amorphous InGaZnO4 of low density (4.75 g/cm³), O atom (bonded to 2 In and 1 Zn; 3.92 Å from the defect) at interstitial H (charge +1; as a hydroxyl; nearest metals Ga at 2.6 Å, In at 2.8 Å, Ga at 2.9 Å, Zn at 3.0 Å and Zn at 3.4 Å)
functional: r2SCAN
remark: not checked against measurements; a learned potential made the glass; without the cell's charged background, about 0.2 eV higher per unit of positive charge; with the core hole its sign may differ
initial-state O 1s core-level binding energy shift relative to the O average in the defect-free film: 0.18 eV
initial-state ΔBE(O 1s) vs. the same atom without the defect: 0.11 eV